DFT results

Calculations on a (100) film of FeCo2Pt (about 7 Å thick, with Mn for the outermost Fe) with DFT (PBEsol) yield a magnetic moment per atom of 1.80 μB per atom.
Calculations on Sc_{Ru} in CsCl-type ruthenium aluminide (substitution level 1/16) with hybrid DFT (HSE06) yield a mean density of states in a window of roughly ±0.4 eV centred on E_F of 0.505 states/eV per atom.
Calculations on V_{N}× (site 3 of 6) in ZrTi4NbN6 [No. 156] (48-atom cell, μ_i = μ_i(pure element)) with PET-OMat-S (machine-learned potential) (remark: doubtful: the cells may differ in a second way, such as a distortion that only some of them made, so their differences needn't come from the stated change) yield an E_f of 2.83 eV.
Calculations on SnGe4Se4Te [R3m] with DFT (PBEsol) yield a C33 of 56.31 GPa, a C44 of 35.22 GPa, a ν (Hill average) of 0.238, a longitudinal sound speed in the polycrystalline material of 3.793 km/s, an aggregate shear-wave velocity V_S of 2.223 km/s and a θ_D^el of 255.8 K.